Simulation summary

an O vacancy with added F near the interface of amorphous Hf0.5Zr0.5O2 on amorphous SiO2, 1.2 Å into the amorphous Hf0.5Zr0.5O2 from interface 1 by HSE06 (remark: one site in one model; shallow levels aren't counted) → most stable charge state over the full EF range of the a-Hf0.5Zr0.5O2 bandgap 1 e